Benchmark for MnAl (Pm-3m)

### Lattice constant a
| source | value | notes |
|---|---|---|
| r²SCAN | 3.027 Å | calculated |
| LDA | 2.881 Å | calculated |
| PBEsol | 2.914 Å | calculated |
| PBE | 2.948 Å | calculated |
| measured | 2.98 Å | CsCl type |